Formula	Symmetry	Theory	Result
triclinic C₁₁H₇ClO₃	P-1	r²SCAN+rVV10	effective mass of holes at 9° to the a-axis 5.7 m_e; effective hole mass at 10 degrees from the direction perpendicular to the a–c plane 11 m_e; mh* (4° from c*) 36 m_e
Na2Tl2OsO6	C2/m	r2SCAN	mh* (3° from c) 0.072 m_e; b-axis hole mass mh,b 0.39 m_e; hole effective mass at 3° from the normal to the bc plane 0.62 m_e
stannite Cu₂CdSnTe₄	-	r²SCAN+rVV10	mh (∥ ab) 0.54 m_e; hole effective mass along the c axis 0.52 m_e
rhombohedral Li₇N₂I	R3m	r2SCAN	mh (∥ ab) 29 m_e; hole effective mass along the c axis 38 m_e
monoclinic RbBeI₃	C2/m	r²SCAN+rVV10	effective mass of holes at 18° to the a-axis 0.74 m_e; b-axis hole mass mh,b 2.4 m_e; mh* (18° from c*) 8.2 m_e
orthorhombic CsGaCl₄	Pnma	r²SCAN+rVV10	b-axis hole mass mh,b 2.0 m_e; hole effective mass along the c axis 36 m_e
triclinic TlCu₂SnCl₈	P-1	r²SCAN+rVV10	hole effective mass at 20° from the normal to the bc plane 2.7 m_e; effective hole mass 13° away from the [101] direction 7.5 m_e
monoclinic BaLa₃Cr₃TiO₁₂	P2/c	r²SCAN+U	mh* (2° from c*) 4.1 m_e; effective mass of holes at 2° to the a-axis 12 m_e; b-axis hole mass mh,b 34 m_e
K2CaGeCl6	R3	r²SCAN+rVV10	mh (∥ ab) 2.0 m_e; hole effective mass along the c axis 1.9 m_e
triclinic CsCuAuBr₆	P1	r²SCAN+rVV10	effective hole mass 6° away from the [01−1] direction 3.4 m_e; hole effective mass at 5° from the normal to the bc plane 6.9 m_e; effective hole mass 21° away from the [011] direction 8.6 m_e
orthorhombic TlScP₂S₆	Fdd2	r²SCAN+rVV10	b-axis hole mass mh,b 1.6 m_e; a-axis hole mass mh,a 2.3 m_e; hole effective mass along the c axis 3.8 m_e
monoclinic Ag₂NbO₂(PO₄)	C2/m	r2SCAN	effective hole mass mh parallel to [101] 10 m_e; mh* (25° from c*) 12 m_e; b-axis hole mass mh,b 12 m_e
hexagonal RaLuSi₄N₇	P6₃mc	r2SCAN	mh (∥ ab) 9.5 m_e; hole effective mass along the c axis 0.90 m_e
K2NiCr2Se6	C2/m	r2SCAN	b-axis hole mass mh,b 0.50 m_e; a-axis hole mass mh,a 0.85 m_e; hole effective mass mh* normal to the (001) plane 24 m_e
monoclinic Tl₂Sr₃Cl₈	C2/m	r²SCAN+rVV10	a-axis hole mass mh,a 1.6 m_e; hole effective mass mh* normal to the (001) plane 5.0 m_e; b-axis hole mass mh,b 5.5 m_e
orthorhombic LaPTe	Pnma	r²SCAN+rVV10	b-axis hole mass mh,b 0.96 m_e; hole effective mass along the c axis 2.4 m_e; a-axis hole mass mh,a 2.7 m_e
triclinic MgVF₆	P-1	r²SCAN+U	mh* (21° from c) 11 m_e; effective hole mass 20° away from the [1−10] direction 22 m_e; effective hole mass 9° away from the [11−1] direction 38 m_e
tetragonal Na₆CuF₈	I4/mmm	r2SCAN	mh (∥ ab) 42 m_e; hole effective mass along the c axis 19 m_e
monoclinic BiGa₂O₂(AsO₄)	C2/c	r2SCAN	mh* (16° from c) 2.6 m_e; b-axis hole mass mh,b 4.7 m_e; hole effective mass at 16° from the normal to the bc plane 14 m_e
orthorhombic KBa₂PaSe₅	Immm	r²SCAN+rVV10	b-axis hole mass mh,b 0.41 m_e; hole effective mass along the c axis 6.4 m_e; a-axis hole mass mh,a 7.0 m_e
monoclinic K₂BiInS₄	P2/m	r²SCAN+rVV10	effective mass of holes at 2° to the a-axis 0.89 m_e; b-axis hole mass mh,b 1.1 m_e; mh* (2° from c*) 12 m_e
monoclinic Cu₂MnSnSeS₃	Cm	r2SCAN	mh* (9° from c) 1.0 m_e; b-axis hole mass mh,b 1.1 m_e; hole effective mass at 9° from the normal to the bc plane 2.0 m_e
monoclinic Na₂Li₂ZrSe₄	C2/m	r2SCAN	b-axis hole mass mh,b 0.45 m_e; effective hole mass 9° away from the [10−1] direction 0.69 m_e; mh* (29° from c*) 1.9 m_e
monoclinic K₃UPu₂S₆	C2/m	r²SCAN+rVV10	b-axis hole mass mh,b 2.5 m_e; a-axis hole mass mh,a 2.6 m_e
C18H18ClN3O4	P1	r²SCAN+rVV10	effective mass of holes at 2° to the a-axis 6.3 m_e
rhombohedral TmNpO₄	R-3m	r2SCAN	mh (∥ ab) 2.6 m_e; hole effective mass along the c axis 2.1 m_e
anti-Ruddlesden–Popper Ba₄As₂O	I4/mmm	r²SCAN+rVV10	mh (∥ ab) 0.32 m_e; hole effective mass along the c axis 2.0 m_e
AgHfSi2O7	C2	r2SCAN	effective hole mass mh parallel to [101] 4.0 m_e; b-axis hole mass mh,b 4.1 m_e; effective hole mass 20° away from the [10−1] direction 16 m_e
rhombohedral KZnP₃O₉	R3	r2SCAN	mh (∥ ab) 18 m_e; hole effective mass along the c axis 18 m_e
monoclinic CsLiCdO₂	C2/m	r2SCAN	hole effective mass along the c axis 1.9 m_e; b-axis hole mass mh,b 2.3 m_e; hole effective mass perpendicular to the bc plane 9.0 m_e
tetragonal Rb₂KCdH₅	I4/mcm	r2SCAN	mh (∥ ab) 1.6 m_e; hole effective mass along the c axis 2.1 m_e
monoclinic Pu₂OBr₃	C2/m	r²SCAN+rVV10	b-axis hole mass mh,b 3.4 m_e